First-principles data

HSE06@PBE predicts that NbO5Ta (space group #31) (+3% biaxial strain parallel to (001)) has a theoretical E_g of 4.2 eV.
GGA-PBEsol predicts that HfSe8Sn3 (space group #121) has a theoretical E_g of 0.0 eV.